Compound; Symmetry; Case; Theory; Result
MgZr5Ru6; P-3m1; -; DFT (r2SCAN); "density 8.90 g/cm³; energy above competing phases -23 meV/atom; cohesive energy 6.30 eV/atom; states at Fermi level 0.34 per eV per atom"
Y2CoSi2; C2/m; -; r2SCAN+rVV10; energy of formation -0.78 eV per atom
Fe4AlGe; C2/m; wavelength: 633, thickness: 10; r2SCAN, from the optical spectrum; plasma energy of the free electrons 5.57 eV
HfTaC2; R-3m; -; the Boltzmann equation for a metal (on r2SCAN's electron-phonon coupling, with PBEsol's spin-orbit correction); "mean free path of electrons at 300 K in r2SCAN, with any correction for spin-orbit coupling 6.2 nm; phonon-limited resistivity at 300 K 17.17 μΩ cm; resistivity at 300 K of a square wire 8 nm wide in r2SCAN, with any correction for spin-orbit coupling 30.4 μΩ cm; Drude lifetime of the electrons at 300 K in r2SCAN, with any correction for spin-orbit coupling 7.0 fs; ratio of the highest to the lowest resistivity by direction in r2SCAN, with any correction for spin-orbit coupling 1.12; phonon-limited resistivity at 300 K along the best direction in r2SCAN, with any correction for spin-orbit coupling 15.98 μΩ cm"